Computed values

MACE-MPA-0 (machine-learned potential) run on As4Cd4CsK2Rb (space group C2/m, #12), +2.4% uniaxial strain along [001] finished: strain-induced change in total energy = 3.078 meV per atom, σ_uniaxial (tensile > 0) = 1.240 GPa
rVV10 run on SnPt2S4Se2 (space group P3m1), +1.5% uniaxial strain along [1-100] finished: strain-induced change in total energy = 1.802 meV per atom, σ_uniaxial (tensile > 0) = 1.820 GPa
PET-OMat-S (machine-learned potential) run on PbSnSSe (space group P2/m), -1.5% uniaxial strain along [100] finished: strain-induced change in total energy = 0.827 meV per atom, σ_uniaxial (tensile > 0) = -0.634 GPa
r2SCAN run on zinc metavanadate (ZnV2O6) (space group Amm2, #38), +2% biaxial strain in the (001) plane finished: strain-induced change in total energy = 6.116 meV per atom, ⟨σ∥⟩ (tension positive) = 3.291 GPa
r2SCAN run on CN4Si2 (space group Aea2, #41), -1% biaxial strain in the (001) plane finished: strain-induced change in total energy = 3.288 meV per atom, ⟨σ∥⟩ (tension positive) = -3.843 GPa
r2SCAN run on antiperovskite OPbSr3 (space group Pm-3m, #221), +2% biaxial strain in the (110) plane finished: strain-induced change in total energy = 7.415 meV per atom, ⟨σ∥⟩ (tension positive) = 2.068 GPa
PET-OMat-S (machine-learned potential) run on c-zirconium(IV) nitride, -2% biaxial strain in the (001) plane finished: strain-induced change in total energy = 12.15 meV per atom, ⟨σ∥⟩ (tension positive) = -9.208 GPa
PBEsol run on Cd2Pb2SSe3 (space group Pm, #6), +2.4% shear strain between [001] and [010] finished: strain-induced change in total energy = 1.040 meV per atom, stress in shear = 0.565 GPa
r2SCAN+D3(BJ)-ATM run on Cs4Cu3Ag (space group Pmm2), +2% biaxial strain in the (001) plane (remark: doubtful) finished: strain-induced change in total energy = 1.991 meV per atom
r2SCAN+rVV10 run on AgSbSn (space group F-43m, #216), +0.75% uniaxial strain along [001] finished: strain-induced change in total energy = 0.266 meV per atom, σ_uniaxial (tensile > 0) = 0.435 GPa
LDA run on BrH2I3Tl2 (space group Fmm2, #42), +1% biaxial strain in the (001) plane finished: strain-induced change in total energy = 0.546 meV per atom, ⟨σ∥⟩ (tension positive) = 0.362 GPa
PET-MAD-S 1.6 (machine-learned potential) run on Zn2Hg4Se5Te (space group P3m1), +2% biaxial strain in the (10-10) plane finished: strain-induced change in total energy = 5.271 meV per atom, ⟨σ∥⟩ (tension positive) = 1.486 GPa
r2SCAN run on AsB3PSb (space group P3m1, #156), -2.25% biaxial strain in the (0001) plane, other dimensions held finished: strain-induced change in total energy = 17.27 meV per atom, ⟨σ∥⟩ (tension positive) = -8.833 GPa
r2SCAN run on Ga2AlP2As (space group I-4m2), -0.75% biaxial strain in the (001) plane finished: strain-induced change in total energy = 1.155 meV per atom, ⟨σ∥⟩ (tension positive) = -1.090 GPa
PBEsol run on Ga2PAs (space group P3m1), +1% biaxial strain in the (0001) plane finished: strain-induced change in total energy = 2.014 meV per atom, ⟨σ∥⟩ (tension positive) = 1.754 GPa
optPBE-vdW run on strontium hafnate (SrHfO3) (space group Cmcm, #63), +1.5% biaxial strain in the (010) plane finished: strain-induced change in total energy = 5.268 meV per atom, ⟨σ∥⟩ (tension positive) = 4.203 GPa
PET-MAD-S 1.6 (machine-learned potential) run on CGe7 (space group Amm2, #38), +1.6% biaxial strain in the (001) plane, other dimensions held finished: strain-induced change in total energy = 5.422 meV per atom, ⟨σ∥⟩ (tension positive) = 2.632 GPa
r2SCAN run on CsK4CuO2Se (space group P4/mmm), -1.5% uniaxial strain along [001] finished: strain-induced change in total energy = 1.189 meV per atom, σ_uniaxial (tensile > 0) = -0.897 GPa
LDA run on Cs2H4Mg (space group I4/mmm, #139), -1.6% uniaxial strain along [100] finished: strain-induced change in total energy = 0.634 meV per atom, σ_uniaxial (tensile > 0) = -0.649 GPa
r2SCAN run on Pb3Se2Sn3Te4 (space group C2/m, #12), -3% biaxial strain in the (010) plane finished: strain-induced change in total energy = 16.03 meV per atom, ⟨σ∥⟩ (tension positive) = -2.840 GPa
GFN1-xTB (tight binding) run on tetradymite-type Bi2SeTe2, +3% uniaxial strain along [1-100], other dimensions held finished: strain-induced change in total energy = 6.396 meV per atom, σ_uniaxial (tensile > 0) = 2.260 GPa
PET-OMat-S (machine-learned potential) run on Mo3N2W (space group Pmm2, #25), +1% uniaxial strain along [001] finished: strain-induced change in total energy = 1.253 meV per atom, σ_uniaxial (tensile > 0) = 3.317 GPa
r2SCAN run on Cs2Cd2SSe2 (space group C2/m), -1% biaxial strain in the (100) plane finished: strain-induced change in total energy = 0.900 meV per atom, ⟨σ∥⟩ (tension positive) = -0.418 GPa
PBEsol run on AlGa2InO6 (space group R-3, #148), +1.5% biaxial strain in the (0001) plane, other dimensions held finished: strain-induced change in total energy = 7.510 meV per atom, ⟨σ∥⟩ (tension positive) = 7.352 GPa
r2SCAN+SOC run on In7Sn2 (space group P-31m, #162), +0.8% biaxial strain in the (11-20) plane finished: strain-induced change in total energy = 0.581 meV per atom, ⟨σ∥⟩ (tension positive) = 0.557 GPa
PBEsol run on BeCd2O3 (space group Imm2, #44), -2.4% biaxial strain in the (001) plane finished: strain-induced change in total energy = 5.155 meV per atom, ⟨σ∥⟩ (tension positive) = -2.903 GPa
r2SCAN+D3(BJ) run on zincblende magnesium selenide, -1.5% biaxial strain in the (001) plane finished: strain-induced change in total energy = 1.757 meV per atom, ⟨σ∥⟩ (tension positive) = -0.741 GPa
LDA run on Al2InNP2 (space group Imm2, #44), +3% biaxial strain in the (001) plane finished: strain-induced change in total energy = 11.93 meV per atom, ⟨σ∥⟩ (tension positive) = 3.516 GPa
r2SCAN run on Fr2AgAsCl6 (space group Fm-3m), +2.4% biaxial strain in the (001) plane finished: strain-induced change in total energy = 4.047 meV per atom, ⟨σ∥⟩ (tension positive) = 0.859 GPa
HSE06 run on As2SSc3 (space group Immm, #71), -3% biaxial strain in the (100) plane, other dimensions held finished: strain-induced change in total energy = 27.60 meV per atom, ⟨σ∥⟩ (tension positive) = -8.147 GPa
r2SCAN run on chalcopyrite-type CuN2P, +2.25% uniaxial strain along [110] finished: strain-induced change in total energy = 3.580 meV per atom, σ_uniaxial (tensile > 0) = 5.508 GPa
r2SCAN run on Pb3S2Se3Sn2 (space group R3m, #160), -1.5% biaxial strain in the (11-20) plane, other dimensions held finished: strain-induced change in total energy = 2.780 meV per atom, ⟨σ∥⟩ (tension positive) = -1.420 GPa